r²SCAN predicts that monoclinic Ba2WO5 in C2/c has a Hill-averaged shear modulus G_H of 40.02 GPa, a polycrystalline Young's modulus (Hill) of 105.0 GPa, a frequency of the highest optical mode at Γ in the computed cell of 837.5 cm⁻¹, a Poisson's ratio ν_H in the Hill approximation of 0.312, a longitudinal acoustic velocity (polycrystalline average) of 4.634 km s⁻¹ and a polycrystalline shear wave velocity of 2.424 km s⁻¹. PBEsol gives monoclinic Sr3P2 in C2/m a total (electronic + ionic) dielectric constant of 16.2. HSE06 predicts that trigonal Cd3Zn3SeTe5 in P3m1 (at 2 gigapascals) has a min. optical phonon freq. at Γ (imag. as negative) of 19.73 cm⁻¹. r²SCAN gives hexagonal HfZrGeN in P-6m2 a density of 9.527 g/cc, a ⟨d_NN⟩ of 2.397 angstrom, an a of 3.274 angstrom, a c-axis length of 13.38 angstrom and a mean distance d_avg of the 12 nearest atoms from the Ge site of 3.048 angstrom.